First-principles data

formula & symmetry & system & method & result \\
\hline
Mg3V2O8 & Cmce & - & derived from HSE06, and from the study of self-trapping (r²SCAN+rVV10, with the carrier's self-interaction removed) & calculated energy gap minus the level depth of the self-trapped hole polaron 3.31 eV \\
Y2Po3 & R-3m & - & DFT-r2SCAN & ΔH_f -1.3 eV per atom \\
Zn2NCl & Pna2_1 & - & derived from HSE06, and from the study of self-trapping (r²SCAN, with the carrier's self-interaction removed), with any spin-orbit correction & calculated energy gap, corrected for any spin-orbit coupling, minus the depth of the self-trapped hole (STH) state measured from the VBM 2.45 eV \\
K2CaSnCl6 & P2_1/c & - & derived from HSE06, and from the study of self-trapping (r²SCAN+rVV10, with the carrier's self-interaction removed) & calculated energy gap minus the level depth of the self-trapped hole polaron 2.37 eV \\
Sn3(SO4)2(SeO4)4 & P-1 & - & r²SCAN+rVV10 & ΔH_f -1.1 eV per atom \\
Ni2PtSi6 & Immm & (101) surface, no spin & DFT (LDA) & vacuum work function 4.7 eV \\
Mn2Ni2Sn3 & Pnma & (1 0 0)-oriented surface & DFT-r2SCAN & vacuum work function 4.3 eV \\
Na2W2O7 & Cmce & - & DFT-r2SCAN & self-trapping energy of the hole polaron 0.87 eV; STH level depth 2.36 eV \\